Relaxed structures from a DFT study of the gas-phase protolysis MoOCl3 + (CH3)3CNH2 → MoO((CH3)3CNH)Cl2 + HCl

They can include metastable forms and fragments. Learned potentials proposed many of the starting structures.

A free molecule (4 C, 2 Cl, 10 H, 1 Mo, 1 N and 1 O atoms, doublet), relaxed in ωB97X-D3(BJ):
19
pbc="F F F"
Mo -1.807 0.139 -1.776
C 0.351 0.904 1.701
H -0.342 0.576 2.493
H 1.367 0.913 2.125
H 0.086 1.932 1.408
C 0.287 -0.035 0.491
C 1.24 0.443 -0.606
H 2.277 0.411 -0.24
H 1.182 -0.204 -1.496
H 1.011 1.476 -0.907
C 0.61 -1.478 0.896
H 0.539 -2.145 0.023
H 1.63 -1.543 1.306
H -0.091 -1.838 1.666
N -1.096 -0.011 -0.034
H -1.777 -0.182 0.703
Cl -1.184 2.096 -2.769
Cl -0.834 -1.426 -3.118
O -3.449 -0.028 -1.865

The reactants' complex (4 C, 3 Cl, 11 H, 1 Mo, 1 N and 1 O atoms, doublet), relaxed in ωB97X-D3(BJ):
21
pbc="F F F"
Mo -1.038 0.912 2.091
Cl -2.123 1.516 4.01
Cl 0.158 -0.674 3.29
Cl -3.039 1.084 0.929
O -0.068 2.175 1.721
C 1.709 -0.048 -0.024
H 2.022 -0.925 0.564
H 1.728 0.831 0.635
H 2.447 0.11 -0.824
C 0.328 -0.263 -0.641
C 0.344 -1.48 -1.574
H -0.653 -1.662 -2.007
H 1.047 -1.313 -2.404
H 0.664 -2.388 -1.037
C -0.154 0.977 -1.394
H -1.173 0.834 -1.785
H 0.516 1.171 -2.245
H -0.154 1.868 -0.752
N -0.651 -0.562 0.467
H -0.349 -1.414 0.935
H -1.56 -0.749 0.045
